Computed values

DD-RSH-CAM run on bixbyite In₂O₃, Sr_In center, 8a site, CN = 6 (O), d_avg = 2.18 Å (remark: a further charge may be stable; this method missed its lab check) finished: max. stable charge state q = 1 e, lowest charge state that is stable = -1 e
r²SCAN+rVV10 with HSE06 band edges run on rhombohedral MoS₂, Er_Mo center (remark: this method missed its lab check) finished: max. stable charge state q = 0.00 e
DD-RSH-CAM run on Ga₃AlP₄ in No. 215, Ca_Ga center, ordered phase of the alloy (remark: this method missed its lab check) finished: max. stable charge state q = 0.00 e, lowest charge state that is stable = -1 e
r²SCAN+rVV10 with HSE06 band edges run on α-Bi₂Te₃, Tiᵢ center (remark: a lower state may be missing; a charge may not be stable; a further charge may be stable; this method missed its lab check) finished: max. stable charge state q = 4 e